{"compound": "Ag₃TaS₃Te", "space_group": "R3m, #160", "method": "DFT-PBEsol", "hole eff. mass (directional harmonic avg.) [m_e]": 0.622, "Voigt–Reuss–Hill shear modulus [GPa]": 13.64, "Young's modulus E in the Hill approximation [GPa]": 35.09, "C11 [GPa]": 49.14, "C12 [GPa]": 18.73}
{"compound": "C₄F₁₂P₂", "space_group": "P1̄, #2", "method": "rVV10", "remark": "doubtful", "hole eff. mass (directional harmonic avg.) [m_e]": 3.089}
{"compound": "LuGa₃Al₂P₆", "space_group": "P3m1, #156", "method": "DFT-r2SCAN", "hole eff. mass (directional harmonic avg.) [m_e]": 0.374}
{"compound": "NaInTe₂", "space_group": "C2, #5", "method": "DFT-PBEsol", "hole eff. mass (directional harmonic avg.) [m_e]": 0.288, "Voigt–Reuss–Hill shear modulus [GPa]": 11.06, "Young's modulus E in the Hill approximation [GPa]": 28.90, "ν_VRH": 0.306, "longitudinal wave speed cL in a polycrystal [km s⁻¹]": 2.795}
{"compound": "MgCd₂S₂Se", "space_group": "I4̄m2, #119", "system": "lattice parameters set to MgZn₂S₂Se values", "method": "r²SCAN+D3(BJ)", "hole eff. mass (directional harmonic avg.) [m_e]": 0.436}
{"compound": "MgZn₂SSe₂", "space_group": "Cmc2₁, #36", "method": "DFT-PBEsol", "hole eff. mass (directional harmonic avg.) [m_e]": 0.394, "Voigt–Reuss–Hill shear modulus [GPa]": 23.36, "Young's modulus E in the Hill approximation [GPa]": 62.28, "ν_VRH": 0.333, "longitudinal wave speed cL in a polycrystal [km s⁻¹]": 4.685}
{"compound": "potassium tin tribromide", "space_group": "R3c, #161", "method": "DFT-PBEsol", "hole eff. mass (directional harmonic avg.) [m_e]": 0.221, "Voigt–Reuss–Hill shear modulus [GPa]": 4.97, "Young's modulus E in the Hill approximation [GPa]": 13.70, "C11 [GPa]": 25.63, "C12 [GPa]": 17.12, "C13 [GPa]": 16.41}
{"compound": "Ti₂N₂O", "space_group": "I4/mmm, #139", "method": "DFT (LDA)", "remark": "doubtful", "hole eff. mass (directional harmonic avg.) [m_e]": 0.506}
{"compound": "Rb₂KNaPt₂C₄", "space_group": "Cm, #8", "method": "mBEEF", "remark": "doubtful: the cell isn't fully relaxed", "hole eff. mass (directional harmonic avg.) [m_e]": 0.477}
{"compound": "BaTiTa₂O₈", "space_group": "P3̄m1, #164", "method": "DFT-PBEsol", "remark": "doubtful", "hole eff. mass (directional harmonic avg.) [m_e]": 2.808}
{"compound": "SnHf₂SiO₈", "space_group": "P2/m, #10", "method": "vdW-DF3-opt2", "hole eff. mass (directional harmonic avg.) [m_e]": 1.896}
{"compound": "BeZn3S4", "space_group": "P-43m", "method": "GLLB-SC", "hole eff. mass (directional harmonic avg.) [m_e]": 0.493}